Within HSEsol, L12 TaRh<sub>3</sub> is found to have a net spin moment of 0.00 μB per atom.

Gd5Si3 (P63/mcm) was studied in B3LYP, where its net spin moment equals 4.73 μB per atom.

Within rVV10, rhombohedral CrF<sub>3</sub> (chromium(III) fluoride) (R-3c) (remark: in its own antiferromagnetic order) is found to have a net spin moment of 0.00 μB per atom.

rock-salt TiN (Fm-3m) was studied in MS2, where its net spin moment equals 0.00 μB per atom.